DFT results

Formula, Space group, Case, Functional, Remark, Result
"monoclinic (P21/c) Hf0.5Zr0.5O2 with Gd on 3.12% of the cation sites, Sc on 3.12% of the cation sites and compensating vacancies on 1.56% of the O sites", -, "stress-free, one quasi-random Hf15Zr15GdScO63 cell", r2SCAN, not checked against measurements, relative energy (polar Pca2_1 phase = 0) -48.6 meV per formula unit
gaseous CrOBr3⁺, -, "singlet, cation of: tribromooxochromium", r²SCAN-D4//ωB97X-D3(BJ), a ground state's spin is unsure, singlet–triplet electronic energy gap (E_T − E_S) 1.58 eV
the gas-phase dissociative electron attachment e⁻ + FeF2(CO)3 → FeF(CO)3⁻ + F, -, -, ωB97M-V//ωB97X-D3(BJ), not checked against measurements; spin-contaminated, thermochemical threshold at 0 K 2.16 eV
V_O+2F near the interface of a-SiO₂ on a-InGaZnO₄ (model 2), -, "in the amorphous InGaZnO₄, 1.3 Å away from interface 2", r2SCAN, one site in one model; not checked against measurements, "passivation energy gain relative to 2 free F atoms (positive = bound), for charge 0 both with and without the added atoms 10.16 eV"
Al(C2H5)F2 adsorbed on Al-terminated γ-TiAl(110), -, -, r²SCAN+rVV10//rev-vdW-DF2, the same calculation in rev-vdW-DF2 missed its lab check; the slab's lower magnetic state isn't used, "adsorption energy E_ads (negative = bound) -2.26 eV; ΔE_f [Al(s), CH₄(g), HF(g), H₂(g) reference] -3.38 eV"
a free-standing (110) film of 2 cation layers cut from tetragonal (P42/nmc) Hf0.5Zr0.5O2, -, "indexed on a 3.6 × 3.6 × 5.2 Å cell, Hf and Zr in alternate planes, bare, held to its symmetry", one-shot HSE06 on r²SCAN+rVV10 orbitals and geometries, this method missed its lab check; keeps its phase only while its symmetry is held; the k-mesh can miss a band edge, ionization energy from the bulk VBM averaged over both surfaces 9.45 eV
amorphous gallium-zinc oxide (1:1 Ga:Zn), -, "O atom (neighbours Ga at 1.86 Å (which has 4 O), Ga at 1.86 Å (3 O), Zn at 2.00 Å (4 O); 2.9 Å from the defect) at an O vacancy (charge +1; the missing O was bonded to 2 Ga and 1 Zn; nearest metals Ga at 1.7 Å, Ga at 1.9 Å, Zn at 2.6 Å, Zn at 2.8 Å and Ga at 3.3 Å)", HSE06 on r²SCAN geometries, not checked against measurements; a learned potential made the glass; it may ionize in a larger cell; this form is never the stable one in HSE06, isotropic ¹⁷O hyperfine constant a_iso -82.0 MHz; smallest-magnitude principal value of the ¹⁷O hyperfine tensor -67.0 MHz; intermediate-magnitude principal component of the oxygen-17 hyperfine interaction -68.0 MHz; principal ¹⁷O HFCC (largest in magnitude) -112 MHz
initially bare In₂O₃(111) slab in the bixbyite structure with 3.4 O/nm² removed and 2 F added in place of each, -, "periodic surface cell, 1.78 nm² in area", r²SCAN+rVV10, "a rebuilt layer, which a real surface needn't reach", E_HOMO of the slab (vs. vacuum level) -7.09 eV; LUMO level of the slab relative to vacuum -5.65 eV
B1 MgO, -, "coherent (001) epilayer on TiN substrate, SG I4/mmm", LDA, not checked against measurements; functionals give different space groups, "elastic strain energy relative to the stress-free state 0.3 meV per formula unit; mean of the two in-plane principal stresses (tension taken as positive) 1.1 GPa; biaxial misfit strain (+ tensile, − compressive) 0.29 %"
fcc Ir(111) / 4 atomic planes of CsCl-type NiAl(110) / fcc Ir(111) junction, -, "listed from the bottom up, matched at 13:7:13 surface cells, strained by up to 1.8%, close-packed rows parallel, the two leads twinned", PBEsol with spin–orbit coupling + Landauer transport, the same calculation in r2SCAN missed its lab check on sharp joins of pure metals; an idealized interface, ASR (area-specific resistance) 1.34 fΩ m²; average electron reflection coefficient 71.1 %; G/A (Landauer) 0.5299 ×10¹⁵ S/m²
BaPd₂As₂ (barium palladium arsenide), I4/mmm, r2SCAN-relaxed structure, LAK + Boltzmann transport with a constant mean free path, the same calculation in r2SCAN missed its lab check; a component's sign depends on the scattering that is assumed; so anisotropic that a polycrystal's value can lie far from the mean, "ordinary Hall coefficient for B ∥ a and ω_cτ ≪ 1 at 295 K (R_H < 0 for electrons) 0.123 ×10⁻¹⁰ m³/C; ordinary weak-field Hall coefficient at 295 K with the field along the c axis (negative for electron-like carriers) 1.30 ×10⁻¹⁰ m³/C; orientation-averaged normal Hall coefficient at 295 K (low field, negative for n-type conduction) 0.514 ×10⁻¹⁰ m³/C"
isolated Mg⁰–Pb⁰ atom pair, -, "lowest-lying state found, classical elastic scattering, repulsive part of the interaction, vs. relative kinetic energy", scalar-relativistic LDA, not checked against measurements, transport cross section at 100 eV 4.09 Å²; transport cross section at 300 eV 2.49 Å²; transport cross section at 1000 eV 1.27 Å²; transport cross section at 3000 eV 0.635 Å²
gas-phase elimination of atomic hydrogen from GaH(OH₂)⁺ yielding Ga(OH₂)⁺, -, -, ωB97M-V//ωB97X-D3(BJ), not checked against measurements, 0 K dissociation energy 0.56 eV
dysprosium sesquioxide (Dy₂O₃), Ia3̄, interstitial W, HSE06, -, distance between W and its nearest neighbor O in the +6 charge state 1.91 Å; distance between W and its nearest neighbor O in the +5 charge state 1.90 Å; distance between W and its nearest neighbor O in the +4 charge state 2.01 Å; distance between W and its nearest neighbor O in the +3 charge state 2.12 Å; distance between W and its nearest neighbor O in the +2 charge state 2.16 Å; distance between W and its nearest neighbor O in the +1 charge state 2.23 Å
"one Au atom on free-standing monolayer 1H-WS2 with two S vacancies, one in each face and as close as they can be", -, where it lands, r²SCAN+rVV10, -, QTAIM charge of Au -0.19 e; Au magnetic moment (Hirshfeld) 0.04 μ_B; spin moment of the whole cell (N↑ − N↓) 1 μ_B; shortest Au-W distance 2.71 Å
"Cu₂O(100) with a bridging OH density of 5.6 nm⁻², as a model of the native oxide on Cu", -, "reaction O-[C4H12NSi]* + MoCl5 → O-MoCl4* + [C4H12NSi]Cl at a full inhibitor layer of bis(dimethylamino)dimethylsilane (bound by SiMe2(NMe2)2 + H* → SiC4H12N* + C2H7N; 1.4 per nm²), 1.43 nm² of surface per supercell", r²SCAN+rVV10, not checked against measurements, "transition-state level, with the zero of energy at the separated reactants -0.50 eV; ΔE‡ (from the adsorbed state) 2.01 eV; energy of the adsorbed products relative to the separated reactants -1.62 eV; overall reaction energy, separated reactants to separated products -1.68 eV"
"layered hexagonal (held flat) GaN with Sc on 41.7% of the cation sites, with the dopants filling adjacent basal planes in turn", -, "stress-free, Ga28Sc20N48 cell", r²SCAN+rVV10, -, mean net Bader charge of Sc 1.89 e; mean net Bader charge of Ga 1.67 e; mean net Bader charge of N -1.76 e
H substitutional at the S site of freestanding single-layer 2H-WS₂, -, -, rev-vdW-DF2, "a lower bound, as the guest's own compounds aren't counted; not checked against measurements", "formation energy of the neutral defect under W-rich conditions, with μ_H referenced to H₂ gas 1.64 eV; formation energy of the neutral defect under S-rich conditions, with μ_H referenced to H₂ gas 2.89 eV"
Ca-substituted polar orthorhombic HfO₂ with Ca on 3.12% of cation sites and 1.56% of the O sites vacant to compensate it, -, "(001)-oriented film at +1% epitaxial strain, biaxial, one Hf₃₁CaO₆₃ special quasirandom structure, uniform switching through the t-phase", LDA, "not checked against measurements; the tetragonal structure is no minimum here, so the path may pass by others", "polarisation switching barrier 67.0 meV per formula unit; energy of the switched state relative to the initial state, with the dopant sites unchanged 14.1 meV per formula unit; switched charge density along c divided by two (P_s) 49.6 μC/cm2"
isolated Mg⁰–Sb⁰ atom pair, -, "lowest-lying state found, classical elastic scattering, repulsive part of the interaction, vs. relative kinetic energy", scalar-relativistic ωB97M-V, not checked against measurements; the basis may hold a barely bound electron too tightly, transport cross section at 3000 eV 0.537 Å²
bare amorphous InGaZnO4, -, "C atom (bonded to O and Co) of intact adsorbed CoCp(CO)2, coverage 0.86 per nm²", r²SCAN ΔSCF on r²SCAN+rVV10 geometries, "not checked against measurements; one small patch, and a learned potential made the glass; a bond of the surface opens", initial-state part of the C 1s shift (relative to C bonded to O and Co in gaseous CoCp(CO)2) 1.19 eV
SiGe (F-43m) with Ga on 1.56% of the Si sites (3.7×10²⁰ cm⁻³), -, "ordered alloy, periodic array of neutral dopants, at the undoped r2SCAN lattice, no spin-orbit coupling", LAK on r²SCAN geometries, not checked against measurements, "ΔE_VBM (doped minus undoped, host cores aligned) 0.080 eV; unfolded weight at the valence band edge E_v 94 %; atom-projected weight of Ga at the valence band edge E_V 2.8 %; host-core-aligned shift of the conduction band minimum (CBM) with doping 0.030 eV; unfolded weight at the conduction band edge E_c 99 %; Ga-projected weight of the conduction-band edge 0.4 %"
vitreous Al₂O₃, -, "one Ar atom, diffusion bottleneck in one simulation cell, ring of 6 Al + 6 O, center 0.88 Å from the nearest unperturbed host atom, closest contact d(Ar–Al) = 2.22 Å", rev-vdW-DF2 on r²SCAN+rVV10 geometries, not checked against measurements; a learned potential made the glass; bonds of the glass change; a lower path may be missing, "permeation energy barrier ΔE_perm (top of the easiest pathway through the glass, with the free gas as zero) 5.44 eV; diffusion activation energy E_D (maximum along the most favourable pathway through the glass, measured from the most stable site) 4.60 eV"
the reaction HCHO* → HCO* + H* on Mo(110), -, -, harmonic transition-state theory on rev-vdW-DF2, this method missed its lab check on barriers, log10 k_fwd (s⁻¹) at 200 °C 9.9; log10 k_fwd (s⁻¹) at 300 °C 10.5; log10 k_fwd (s⁻¹) at 400 °C 10.9; log10 of the backward rate constant in site⁻¹ s⁻¹ at 300 °C and unit coverages 5.5; log10 of the reactive sticking probability at 300 °C 0.0
clean W(110) surface, -, "reaction Ta(NMe2)5 → Ta(NMe2)4* + NMe2* (Ta(NMe2)5 = pentakis(dimethylamido)tantalum) at a full inhibitor layer of (dimethylamino)trimethylsilane (bound by SiMe3(NMe2) → SiC5H14N* + ½ H2; 2.0 per nm²), less one molecule per cell,, supercell area 1.48 nm², p_gas = 10 Pa", transition-state theory on optB88-vdW//r²SCAN+rVV10, not checked against measurements; its electronic state is in doubt; the top may be a constrained point on the way into the layer; with estimated vibrations, "Arrhenius activation energy for reaction from the adsorbed state (250 °C) 0.95 eV; log10 of the forward rate constant from the adsorbed state (s⁻¹) at 250 °C 0.5; log10(forward TOF / s⁻¹) at 250 °C, without the back reaction -1.8"
wurtzite AlN with Mg on 2.08% of the cation sites and O on 2.08% of the anion sites, -, "fully relaxed, single Al₄₇MgN₄₇O SQS", r2SCAN, -, static dielectric constant perpendicular to c at fixed strain 7.75; static dielectric tensor component ε_33 at fixed strain 9.20
isolated I⁰–Hg⁰ atom pair, -, "most stable electronic state found, E = 0 for the dissociated atoms", scalar-relativistic r²SCAN, not checked against measurements, interaction potential at an internuclear distance of 0.4 Å 9015.4 eV; interaction potential at an internuclear distance of 0.45 Å 6318.5 eV; interaction potential at an internuclear distance of 0.5 Å 4587.4 eV; interaction potential at an internuclear distance of 0.6 Å 2579.9 eV; interaction potential at an internuclear distance of 0.7 Å 1499.1 eV; interaction potential at an internuclear distance of 0.8 Å 907.7 eV
bare Au(111) surface, -, "ordered monolayer of the thiol C11H24S (R-SH → RS* + ½ H2, R = undecyl), surface density 5.49 molecules per nm², 2 in each cell", rev-vdW-DF2, not checked against measurements; without the herringbone reconstruction, work function of the unfunctionalized surface 5.47 eV
isolated Li⁰–Ge⁰ atom pair, -, minimum-energy electronic state among those found, scalar-relativistic r²SCAN, -, energy of the highest occupied orbital at an internuclear distance of 0.07 Å -7.29 eV; energy of the highest occupied orbital at an internuclear distance of 0.1 Å -7.23 eV; energy of the highest occupied orbital at an internuclear distance of 0.125 Å -7.11 eV; energy of the highest occupied orbital at an internuclear distance of 0.15 Å -6.95 eV; energy of the highest occupied orbital at an internuclear distance of 0.2 Å -6.72 eV; energy of the highest occupied orbital at an internuclear distance of 0.25 Å -6.64 eV
"freestanding ZrO₂ membrane with (111) faces and 8 cation layers, derived from the polar oIII polymorph (Pca2_1)", -, "c-axis polarization, per 46 Å² cell: 1 extra OH⁻ on the positive side, 1 extra H⁺ on the negative side", one-shot HSE06 on r²SCAN+rVV10 orbitals and geometries, not checked against measurements, "E_surf (mean of both faces, relative to the crystal and free H2O at 0 K) 0.92 J/m^2; E_form from bulk monoclinic P21/c and free molecular H₂O at 0 K 226.0 meV per cation; relative energy of the parent bulk polymorph, referenced to bulk monoclinic P21/c 62.4 meV per cation; total-energy change per pair of compensating surface charges, relative to the bare film, with H₂O consumed (negative if favored) -2.307 eV"
gaseous Ti(NH2)3, -, name: triamidotitanium, ωB97X-D3(BJ), -, zero-point vibrational energy 1.973 eV
SiO₂/4H-SiC stack with (0001) and (000-1) interfaces (model 3), -, C atom (bonded to 3 Si at 1.80 Å; 0.0 Å from the defect's centre; 0.7 Å into the 4H-SiC from the interface at the C face (000-1) of 4H-SiC) at a C dangling bond (backed by three Si) (charge -1; 0.7 Å into the 4H-SiC from the interface at the C face (000-1) of 4H-SiC) in a stack, PBEsol ΔSCF on HSE06 geometries, atoms' shifts narrowly missed their lab check; one small model of the interface, "ΔE_B(C 1s) relative to the mean E_B inside the 4H-SiC without the defect -1.88 eV; initial-state term of the C 1s XPS chemical shift, measured from the mean peak position within the 4H-SiC of the defect-free model -1.82 eV; core-hole screening component of the carbon 1s XPS shift from the mean peak position inside the 4H-SiC without the defect -0.06 eV"